Task: estimate the r²SCAN+rVV10 with HSE06 band edges result for Pm-3m KMnF3(111) on P63/mmc WSe2(0001).
Answer: band offset VBM(film) − VBM(substrate) -1.52 eV and band offset CBM(film) − CBM(substrate) 2.14 eV

Q: What does r²SCAN+rVV10 with HSE06 band edges give for F-43m AlAs(110) on P31c Si3N4(10-10), fit 2?
A: The band offset VBM(film) − VBM(substrate) is 1.72 eV and the band offset CBM(film) − CBM(substrate) is -2.44 eV.

Task: estimate the r²SCAN+rVV10 with HSE06 band edges result for the ZnO(10-10) (P6_3mc)/Ca2ZnN2(001) (I4/mmm) heterointerface, fit 2.
Answer: band offset VBM(film) − VBM(substrate) -2.41 eV and band offset CBM(film) − CBM(substrate) -1.49 eV

Task: estimate the r²SCAN+rVV10 with HSE06 band edges result for the ZrCoBi(110) (F-43m)/AgGaSe2(101) (I-42d) heterointerface.
Answer: band offset VBM(film) − VBM(substrate) 0.502 eV and band offset CBM(film) − CBM(substrate) 0.408 eV

Q: What does r²SCAN+rVV10 with HSE06 band edges give for R-3c Fe2O3(0001) on R-3c Ga2O3(0001)?
A: The band offset VBM(film) − VBM(substrate) is 0.837 eV and the band offset CBM(film) − CBM(substrate) is -0.354 eV.

Q: What does r²SCAN+rVV10 with HSE06 band edges give for the Cu2CdSnS4(001) (I-42m)/Si(110) (Fd-3m) heterointerface, fit 2?
A: The band offset VBM(film) − VBM(substrate) is -0.0337 eV and the band offset CBM(film) − CBM(substrate) is -0.0794 eV.

Task: estimate the r²SCAN+rVV10 with HSE06 band edges result for Ima2 Sr2In2O5(100) on P4mm BaTiO3(110).
Answer: band offset VBM(film) − VBM(substrate) 0.919 eV and band offset CBM(film) − CBM(substrate) -0.0666 eV

Task: estimate the r²SCAN+rVV10 with HSE06 band edges result for the HfSe3(001) (P2_1/m)/SiC(110) (F-43m) heterointerface.
Answer: band offset VBM(film) − VBM(substrate) 0.277 eV and band offset CBM(film) − CBM(substrate) -1.12 eV

Task: estimate the r²SCAN+rVV10 with HSE06 band edges result for P-1 In4Sn3O12(100) on C2/m Zn2V2O7(021).
Answer: band offset VBM(film) − VBM(substrate) 0.151 eV and band offset CBM(film) − CBM(substrate) -0.521 eV

Q: What does r²SCAN+rVV10 with HSE06 band edges give for the Li3TaO4(001) (C2/c)/MgS(100) (Fm-3m) heterointerface?
A: The band offset VBM(film) − VBM(substrate) is -2.36 eV and the band offset CBM(film) − CBM(substrate) is -0.0364 eV.

Q: What does r²SCAN+rVV10 with HSE06 band edges give for the SrCN2(01-12) (R-3m)/WSe2(0001) (P6_3/mmc) heterointerface, fit 2?
A: The band offset VBM(film) − VBM(substrate) is -0.274 eV and the band offset CBM(film) − CBM(substrate) is 2.72 eV.

Task: estimate the r²SCAN+rVV10 with HSE06 band edges result for the SrV2O6(100) (Pnma)/AlNbO4(001) (C2/m) heterointerface.
Answer: band offset VBM(film) − VBM(substrate) -2.24 eV and band offset CBM(film) − CBM(substrate) -3.15 eV

Q: What does r²SCAN+rVV10 with HSE06 band edges give for R-3m Sb2Te2Se(0001) on R-3c Al2O3(0001)?
A: The band offset VBM(film) − VBM(substrate) is 2.26 eV and the band offset CBM(film) − CBM(substrate) is -5.73 eV.

Task: estimate the r²SCAN+rVV10 with HSE06 band edges result for the InSb(110) (F-43m)/PbTiO3(100) (P4mm) heterointerface.
Answer: band offset VBM(film) − VBM(substrate) 1.56 eV and band offset CBM(film) − CBM(substrate) -1.21 eV

Task: estimate the r²SCAN+rVV10 with HSE06 band edges result for the AlGaN2(110) (Pmc2_1) [wurtzite (10-10)]/Se(10-10) (P3_121) heterointerface, fit 2.
Answer: band offset VBM(film) − VBM(substrate) -0.986 eV and band offset CBM(film) − CBM(substrate) 1.83 eV

Q: What does r²SCAN+rVV10 with HSE06 band edges give for the InSb(111)B (F-43m)/La4Ti3O12(0001) (R-3) heterointerface, fit 2?
A: The band offset VBM(film) − VBM(substrate) is 3.62 eV and the band offset CBM(film) − CBM(substrate) is -0.783 eV.

Q: What does r²SCAN+rVV10 with HSE06 band edges give for the CdS(111)A (F-43m)/RbLaS2(0001) (R-3m) heterointerface, fit 2?
A: The band offset VBM(film) − VBM(substrate) is 0.407 eV and the band offset CBM(film) − CBM(substrate) is -0.911 eV.

Task: estimate the r²SCAN+rVV10 with HSE06 band edges result for the ZnGa2O4(100) (Fd-3m)/GaAs(100) (F-43m) heterointerface, fit 2.
Answer: band offset VBM(film) − VBM(substrate) -3.19 eV and band offset CBM(film) − CBM(substrate) -0.0811 eV

Task: estimate the r²SCAN+rVV10 with HSE06 band edges result for the ZnSe(110) (F-43m)/BaSrTi2O6(100) (I4mm) [perovskite (110)] heterointerface.
Answer: band offset VBM(film) − VBM(substrate) 2.72 eV and band offset CBM(film) − CBM(substrate) 1.76 eV

Q: What does r²SCAN+rVV10 with HSE06 band edges give for the HfSiO4(100) (I4_1/amd)/NbRuSb(110) (F-43m) heterointerface?
A: The band offset VBM(film) − VBM(substrate) is -4.37 eV and the band offset CBM(film) − CBM(substrate) is 1.93 eV.

Task: estimate the r²SCAN+rVV10 with HSE06 band edges result for the KErS2(0001) (R-3m)/MgI2(0001) (P-3m1) heterointerface (remark: 4f levels left out).
Answer: band offset VBM(film) − VBM(substrate) 3.54 eV and band offset CBM(film) − CBM(substrate) 2.60 eV

Q: What does r²SCAN+rVV10 with HSE06 band edges give for the Cu3VSe4(100) (P-43m)/Cu2ZnSnS4(001) (I-4) heterointerface?
A: The band offset VBM(film) − VBM(substrate) is -0.483 eV and the band offset CBM(film) − CBM(substrate) is -0.116 eV.

Q: What does r²SCAN+rVV10 with HSE06 band edges give for the AlGaAs2(100) (P-4m2) [zincblende (110)]/MgSiAs2(101) (I-42d) heterointerface?
A: The band offset VBM(film) − VBM(substrate) is -0.215 eV and the band offset CBM(film) − CBM(substrate) is -0.222 eV.

Task: estimate the r²SCAN+rVV10 with HSE06 band edges result for the RbBr(110) (Fm-3m)/CuInSe2(110) (I-42d) heterointerface.
Answer: band offset VBM(film) − VBM(substrate) -2.63 eV and band offset CBM(film) − CBM(substrate) 1.99 eV